Al₂Au₄La₃ [C2/m, no. 12]
functional: r2SCAN
remark: metallic, and in good metals electrons carry most of the heat
B/G: 4.00
speed of sound (longitudinal): 3.34 km/s
transverse speed of sound: 1.45 km/s
mean sound speed: 1.63 km/s
TD: 169 K
minimum phonon thermal conductivity: 0.42 W/(m·K)